First-principles data

1. W2Mo2SeTe7 (Pm), neutral W vacancy (next to 1 Se, 5 Te and 2 W), 24-atom cell, from the pure elements: r2SCAN+rVV10 formation energy 1.61 eV
2. InAlSb2 (P-4m2), neutral In vacancy, 32-atom cell, from the pure elements: PET-OMat-S (machine-learned potential) formation energy 2.22 eV
3. CdHg₂SeTe₂ (P3m1), neutral Se_Te center (next to 1 Cd and 3 Hg), pure-element reservoirs, 24-atom supercell: r²SCAN formation energy -0.17 eV
4. Al₆P₅As (Pm), neutral V_Al center (site 2 of 6), pure-element reservoirs, 24-atom supercell: PET-OMat-S (machine-learned potential) formation energy 4.93 eV
5. PdNiP (P31m), neutral Ni_Pd center, pure-element reservoirs, 27-atom supercell: LAK (remark: doubtful: it includes the strain energy of another functional's geometry) formation energy -0.26 eV
6. GeS₂ (I-42d), neutral S_Ge center, supercell of 24 atoms, under germanium-rich conditions: r²SCAN (remark: doubtful: it includes the strain energy of another functional's geometry) formation energy 4.19 eV
7. Ga₂AlP₂As (P3m1), neutral Al_Ga center (next to 3 As and 1 P), pure-element reservoirs, 24-atom supercell: rSCAN (remark: doubtful: it includes the strain energy of another functional's geometry) formation energy -0.40 eV
8. ZrTiN₂ (P4/mmm), neutral V_Zr center, pure-element reservoirs, 32-atom supercell: LDA (remark: doubtful: it includes the strain energy of another functional's geometry) formation energy 4.79 eV
9. InAl₂Sb₃ (Cm), neutral V_In center, pure-element reservoirs, 30-atom supercell: PBEsol formation energy 2.41 eV
10. Nb2W3 (I4/mmm), neutral W vacancy (next to 4 Nb and 4 W), 25-atom cell, W-rich: PBEsol formation energy 3.76 eV
11. Lu₂FeAl₃ (R-3m), neutral V_Lu center, pure-element reservoirs, 24-atom supercell: r²SCAN (remark: doubtful: it includes the strain energy of another functional's geometry) formation energy 2.48 eV
12. GeSb₂Se₄ (R3m), neutral V_Se center (site 2 of 4), pure-element reservoirs, 28-atom supercell: PET-MAD-S 1.6 (machine-learned potential) (remark: doubtful: it includes the strain energy of another functional's geometry) formation energy 1.73 eV
13. defect chalcopyrite ZnGa₂S₄ (I-4), neutral V_Ga center (site 2 of 2), pure-element reservoirs, 35-atom supercell: PBEsol formation energy 5.47 eV
14. TaSTe (I-4m2), neutral V_Ta center, pure-element reservoirs, 24-atom supercell: AM05 (remark: doubtful: it includes the strain energy of another functional's geometry) formation energy 2.46 eV
15. CaCu₅ (P6/mmm), neutral V_Cu center (8-fold site), supercell of 36 atoms, under copper-rich conditions: PET-MAD-S 1.6 (machine-learned potential) formation energy 1.23 eV
16. GaAlPAs (R3m), neutral Pᵢ center, pure-element reservoirs, 28-atom supercell: revTPSS (remark: doubtful: it includes the strain energy of another functional's geometry) formation energy 2.82 eV
17. Hf₂ZrS₅Te (P3m1), neutral V_Zr center, pure-element reservoirs, 36-atom supercell: LDA (remark: doubtful: it includes the strain energy of another functional's geometry) formation energy 9.17 eV
18. Zr₃Si₃N₈ (R3), neutral Cuᵢ center, pure-element reservoirs, 28-atom supercell: optB88-vdW (remark: doubtful: it includes the strain energy of another functional's geometry) formation energy 3.55 eV
19. Ca2NI (R-3m), neutral N vacancy, 28-atom cell, from the pure elements: PET-OMat-S (machine-learned potential) formation energy 3.03 eV
20. InAs (Imm2), neutral In vacancy, under +2.25% of biaxial strain in the (110) plane, 32-atom cell, As-rich: PBE (remark: doubtful) formation energy 2.76 eV
21. TaNbSe₂Te₂ (P-6m2), neutral V_Te center, pure-element reservoirs, 24-atom supercell: PBEsol (remark: doubtful: it includes the strain energy of another functional's geometry) formation energy 2.06 eV
22. Mo₄S₃Se₃Te₂ (P3m1), neutral Se_S center (site 1 of 3), pure-element reservoirs, 36-atom supercell: LDA (remark: doubtful: it includes the strain energy of another functional's geometry) formation energy 0.50 eV
23. Mg₂ZnO₃ (P-3m1), neutral V_Zn center, 24-atom supercell under +3% (0001) biaxial strain ({111} of the parent cubic lattice), pure-element chemical potentials: PBE (remark: doubtful: it includes the strain energy of another functional's geometry) formation energy 5.03 eV
24. SnGe₂SiO₈ (P2), neutral V_O center (site 4 of 4), pure-element reservoirs, 24-atom supercell: LDA formation energy 4.45 eV
25. Nb₂Cr₂CN (P2₁/m), neutral Hᵢ center, pure-element reservoirs, 24-atom supercell: LDA (remark: doubtful: it includes the strain energy of another functional's geometry) formation energy -0.43 eV
26. NaLiNb₂O₆ (R3), neutral Na_Nb center (site 2 of 2), pure-element reservoirs, 40-atom supercell: LDA formation energy 13.65 eV
27. Th₂AlH₄ (I4/mcm), neutral V_H center, pure-element reservoirs, 42-atom supercell: optB88-vdW (remark: doubtful: it includes the strain energy of another functional's geometry) formation energy 0.70 eV
28. In₅P₄As (Cm), neutral As_In center (site 2 of 5), pure-element reservoirs, 30-atom supercell: PBEsol (remark: doubtful) formation energy 1.86 eV
29. β-Si₃N₄, neutral Siᵢ center, supercell of 28 atoms, under silicon-rich conditions: PBEsol formation energy 6.08 eV
30. AlB₄N₃P₂ (Cm), neutral V_N center (site 2 of 3), pure-element reservoirs, 30-atom supercell: PBE (remark: doubtful: it includes the strain energy of another functional's geometry) formation energy 3.74 eV
31. FeCoNi (P3m1), neutral Ni_Fe center, pure-element reservoirs, 27-atom supercell: r²SCAN (remark: doubtful: it includes the strain energy of another functional's geometry) formation energy -0.18 eV
32. GeSi₄ (Cm), neutral Siᵢ center, supercell of 30 atoms, under silicon-rich conditions: PBE formation energy 3.70 eV